compound & space group & system & functional & remark & result \\
\hline
InGa₃Al₂As₂Sb₄ & Cm & - & revPBE & doubtful: it includes the strain energy of another functional's geometry & formation energy -0.21 eV per atom \\
TaW₂Mo & C2/c & (001) surface, 4.5 Å film & r2SCAN+rVV10 & doubtful: it includes the strain energy of another functional's geometry & surface energy 3.43 J/m² \\
Rb₂Mg₂SbBi & P4mm & neutral missing bismuth atom, 24-atom cell & PBE & - & mean outward shift of the defect site's first shell of neighbours -0.102 Å; largest shift of a host atom 0.111 Å \\
In₃PAs₂ & Imm2 & (100) surface, 6.4 Å film & PBEsol & - & surface energy 0.62 J/m² \\
AlVSe2S2 & Pm & - & LDA & - & density of states within about 0.2 eV of the Fermi level 0.432 states/eV per atom; spin polarisation near the Fermi level 15.30 %; largest spin moment on one atom 0.171 μB \\
Li₄Pt₃Pd₃B₂ & P2₁ & neutral missing boron atom (site 1 of 2), 24-atom cell, from the pure elements & PBEsol & - & formation energy 1.13 eV \\
CuInPI & R3m & (11-20) surface, 18.6 Å film & PBEsol & doubtful: it includes the strain energy of another functional's geometry & surface energy 0.50 J/m² \\
Ti₂CdPb & I4/mmm & neutral antisite titanium on the cadmium sublattice, 32-atom cell, from the pure elements & PBE & - & formation energy 0.13 eV \\
ilmenite LN & - & substitutional zinc on the lithium site, 1 in 8 & PBE & doubtful & net spin moment of the cell 0.002 μB; largest spin moment on one atom 0.000 μB \\
ZrMoS4 & Pmmn & sheet, 2 layers & PBE+D3(BJ) & - & work function 6.17 eV \\
Ga2SeS & C2/m & - & r2SCAN+D3(BJ) & - & mean spacing of the layers 7.895 Å \\
GaAlAsSb & P3m1 & (11-20) surface, 8.5 Å film & LDA & doubtful: it includes the strain energy of another functional's geometry & surface energy 0.57 J/m² \\
ordered BaZr₀.₅Hf₀.₅O₃ & Fm-3m & - & PBE & - & theoretical band gap 3.47 eV \\
WSSe & P-6m2 & neutral Se vacancy, 24-atom cell, from the pure elements & MACE-MPA-0+D3(BJ) (machine-learned potential) & - & formation energy 2.63 eV \\
Si4GeSn3 & R3m & - & PBE & - & density of states within about 0.4 eV of the Fermi level 0.144 states/eV per atom \\
zinc metaphosphate (ZnP₂O₆) & C2/c & (001) surface, 9.5 Å film & PBE & - & theoretical smallest direct gap 2.448 eV \\